Computed values

formula	system	method	remark	isotropic hyperfine coupling constant of ¹⁷⁷Hf [MHz]	¹⁷⁷Hf dipolar HFC A$_{dip}$ (A∥ = A$_{iso}$ + 2A_dip) [MHz]
m-hafnium(IV) oxide	yttrium–carbon complex (Y$_{\mathrm{Hf}}$–C$_{\mathrm{O}}$), charge +2, spin 1/2, on the O site with 3 Hf at a mean 2.08 Å, about C1 symmetry, nucleus: Hf with 6 O at 2.03 to 2.28 Å and 1 C at 2.52 Å, 2.52 Å from the atom with the most spin	DD-PBE0 on HSE06 geometries	the isotropic part lacks core polarization	62.2	6.62